DFT results

formula  symmetry  case  theory  remark  result
amorphous Ga-Zn oxide (Ga:Zn = 5:1)  -  O atom (bonded to 3 Ga and 1 Zn; 1.98 Å from the defect) at an O vacancy holding one H (charge +1; as H on metal; the missing O was bonded to 3 Ga; nearest metals Ga at 1.8 Å, Ga at 2.0 Å, Ga at 2.0 Å, Zn at 3.2 Å and Ga at 3.4 Å)  HSE06 on r²SCAN geometries  such values missed their lab check; a learned potential made the glass; includes a lasting rearrangement of the glass  ¹⁷O quadrupolar coupling constant C_Q 2.09 MHz
freestanding (001) film of orthorhombic TiO$_2$ (brookite, space group Pbca) with a thickness of 6 cation layers  -  Miller indices referred to a 9.2 × 5.4 × 5.1 Å cell, 3 H$_2$O adsorbed per 50 Å² surface cell on each side  r²SCAN+rVV10  not checked against measurements  surface stress f$_{xx}$ (x along the 5.44 Å cell edge, tensile > 0) 0.66 N/m; tension-positive surface stress at right angles to the cell's 5.44 Å side 0.59 N/m; surface shear stress magnitude along the 5.44 Å cell vector 0.68 N/m
α-quartz silica  P3$_2$21  complex formed by C replacing O and B replacing Si, charge 0, C1 symmetry, local vibrational mode: the 2nd highest of 3, shared by the defect's C and B  r2SCAN  its lab check passed, but had no case like this  harmonic vibrational frequency 1341 cm⁻¹; harmonic LVM frequency for ¹⁰B instead of ¹¹B at the defect B site 1373 cm⁻¹; harmonic wavenumber ν̃ with the defect's carbon-12 atom replaced by carbon-13 1335 cm⁻¹; harmonic LVM frequency with one ¹⁶O located 1.36 Å from the defect B replaced by ¹⁸O 1321 cm⁻¹
an extra Cu atom in hydrogenated amorphous silicon carbonitride (SiCN:H) with 39% H  -  charge +1, mean over cells' lowest sites  r2SCAN  the glass is a bond-switching model  Bader effective charge of Cu, positive for electron loss 0.49 e; net spin moment 0 μB
TiI₄ adsorbed on the hydroxylated monoclinic ZrO₂ (1̄11) surface (4.5 bridging OH/nm²)  -  coverage 0.75 per nm², intact  RPBE-D3//r²SCAN+rVV10  not checked against measurements; a bond of the surface opens  adsorbate binding energy E$_b$ (more negative = stronger binding) -2.09 eV
h-boron nitride  -  Al replacing B, at the measured lattice, charge 0, atom: N with 2 B at 1.41 Å and 1 Al at 1.75 Å, 1.7 Å from the defect  r2SCAN  -  ground-state q$_{Bader}$(N) -2.25 e; defect-induced change in the Bader charge on nitrogen -0.03 e
Cl⁻ + GeCl⁺ ion-pair channel of gas-phase GeCl$_2$ under electron impact  -  -  ωB97M-V//ωB97X-D3(BJ)  not checked against measurements  thermodynamic threshold (T = 0 K) 7.79 eV
Sn(NMe2)4 adsorbed on Si(110), with one H on each top Si atom  -  undissociated, 0.80 molecules/nm²  RPBE-D3//r²SCAN+rVV10  not checked against measurements  adsorbate binding energy E$_b$ (more negative = stronger binding) -0.55 eV
4H-silicon carbide  -  S replacing Si, Si(k) site, total magnetization 1 μ_B (q = +1) and 0 μ_B (q = 0)  HISS  the same atoms are lower as another defect; such values missed their lab check  vertical emission energy for radiative electron capture at charge state +1 0.64 eV; vertical optical ionization energy, electron to the conduction band, initial charge state 0 1.61 eV; vertical PL energy, valence band hole captured by the defect at q = 0 2.07 eV; vertical hole photoionization energy of the defect in charge state +1 3.04 eV
isolated neutral Li–Ir atom pair  -  most stable electronic state found, plus sign indicates excess positive charge on the Ir side  scalar-relativistic r²SCAN  -  dipole moment with the atoms 1.5 Å apart -2.79 D; dipole moment with the atoms 1.6 Å apart -3.19 D; dipole moment with the atoms 1.8 Å apart -3.86 D; dipole moment with the atoms 2 Å apart -4.32 D
conversion of PtF* + H* to Pt* + HF* on the Si termination of PtSi(011) (cell axes b < a < c)  -  -  harmonic transition-state theory on r²SCAN+rVV10//rev-vdW-DF2  the same calculation in rev-vdW-DF2 missed its lab check on barriers  log₁₀(k$_1$/s⁻¹), forward step, per site with θ = 1 for each adsorbed reactant, T = 200 °C -3.6; log₁₀(k$_1$/s⁻¹), forward step, per site with θ = 1 for each adsorbed reactant, T = 300 °C -0.8; log₁₀(k$_1$/s⁻¹), forward step, per site with θ = 1 for each adsorbed reactant, T = 400 °C 1.1; log10 of the reverse rate constant in s⁻¹ at 300 °C, per site at unit coverages 6.0
clean Ru(0001)  -  reaction HfCl4 → HfCl3* + Cl* at a full inhibitor layer of methanesulfonic acid (bound by MeSO3H → CH3SO3* + ½ H2; 5.7 per nm²), less one molecule per cell,, surface cell area 1.57 nm²  rev-vdW-DF2//r²SCAN+rVV10  not checked against measurements; a lower path may exist; from a constrained structure, not a true saddle; includes a rearrangement of the surface; the inhibitors move aside, over an unknown barrier; the top may be a constrained point on the way into the layer  E$_{TS}$ relative to the separated reactants -0.19 eV; ΔE‡ shift of the TS level by the inhibitor (inhibited − uninhibited, best site on each) 2.14 eV
surface-fluorinated wurtzite ZnO(10-10), θ(F) = 11.9 nm⁻²  -  reaction Zn(C2H5)* + F* + C2H6(g) → Zn(C2H5)2* + HF(g) at a top Zn atom (originally bonded to 4 F and 1 O), 1.34 nm² supercell  RPBE//r²SCAN+rVV10  not checked against measurements; a state may be metastable; the surface is metastable, as it has a lower form  ligand uptake energy (negative = exothermic) 1.62 eV
dissociation of gaseous Ru(CO)(N$_2$) into Ru(CO) and N$_2$  -  -  PBE0-D3(BJ)//ωB97X-D3(BJ)  not checked against measurements  bond dissociation energy at 0 K 0.96 eV
gas-phase reaction BiF3 + NH3 → BiF2(NH2) + HF  -  -  transition-state theory on ωB97M(2)//PBE0-D3(BJ)  not checked against measurements; the saddle lies below the separated products; the barrier from the reactants' complex may be much higher  log10 of the pseudo-first-order rate constant in s⁻¹ at 100 Pa of co-reactant and 200 °C 1.2; log10 of the pseudo-first-order rate constant in s⁻¹ at 100 Pa of co-reactant and 300 °C 1.6; log10 of the pseudo-first-order rate constant in s⁻¹ at 100 Pa of co-reactant and 400 °C 1.8
silicon segregated at the Cu(111)∥C-terminated 3C-SiC(-1-1-1) coincidence interface  -  1 solute per 0.72 nm², 13:9 surface unit cell match, twist angle 13.9°, SiC strain -1.4% and -1.4%  PBEsol  not checked against measurements; an idealized interface, with no sites tried inside the SiC  ΔE$_{seg}$ for the most stable segregation site, bulk Cu substitutional reference (negative = attractive) -0.55 eV
zinc selenide  F-43m  (111) ISF, ε$_⊥$ = −3% (tension positive), energies as enthalpies at the resulting constant normal stress  HSE06 on r²SCAN geometries  not checked against measurements  planar fault energy 20.4 mJ/m²
gallium nitride  -  Ge replacing N, total magnetization (μB): 2 for q = +3, 3 for q = +2  HISS  one charge is never the lowest (negative U); the same atoms are lower as another defect; the spin is unsure; a lower electronic state was found; one vibration describes it poorly; such barriers missed their lab check, and real ones can be far lower  E$_b$,p (classical, CC diagram, q = +2 before capture) 0.20 eV
gaseous YMe  -  name: methylyttrium  CCSD(T)//ωB97X-D3(BJ)  not checked against measurements  first vertical ionization energy 6.23 eV; IE_ad 6.22 eV
clean Mo(110)  -  reaction MoCl5 → MoCl5* (between the inhibitors) at a full inhibitor layer of pivalic acid (bound by tBuCOOH → C5H9O* + O* + ½ H2; 2.6 per nm²), surface cell area 1.54 nm²  optB88-vdW//r²SCAN+rVV10  not checked against measurements; the top may be a constrained point on the way into the layer  E$_{TS}$ relative to the separated reactants -0.60 eV
amorphous mixed oxide of indium, gallium and zinc in the atomic proportions 4:2:3  -  O atom (neighbours Zn at 2.05 Å (which has 4 O), In at 2.14 Å (5 O), In at 2.17 Å (6 O), In at 2.27 Å (5 O); 2.54 Å from the defect) at an O vacancy (charge 0; the missing O was bonded to 3 In and 1 Zn; nearest metals In at 1.7 Å, In at 2.1 Å, Zn at 2.4 Å, In at 2.7 Å and Zn at 3.1 Å)  LAK ΔSCF on r²SCAN geometries  not checked against measurements; a learned potential made the glass; it may ionize in a larger cell  O 1s core-level binding energy shift relative to the O average in the defect-free film -0.42 eV
charge-compensated Pb-doped tetragonal ZrO$_2$ (P42/nmc) with Pb on 9.38% of cation sites and vacancies on 4.69% of O sites  -  cell and ions relaxed to zero stress, single Zr$_{29}$Pb$_3$O$_{61}$ SQS cell  r²SCAN+rVV10  this method missed its lab check; the tetragonal cell is distorted, and is tetragonal only on average  relative energy with respect to the ferroelectric Pca2_1 phase -25.7 meV per formula unit
(11-22)[1-100] symmetric tilt grain boundary in AlB2-type TiB2  -  -  r2SCAN  not checked against measurements  interfacial work of separation 4.51 J/m²
gas-phase electron-impact dissociative ionization e + Ir(CO)(PH$_3$) → Ir(PH$_3$)⁺ + CO + 2e  -  -  CCSD(T)//ωB97X-D3(BJ)  not checked against measurements  thermodynamic threshold (T = 0 K) 9.79 eV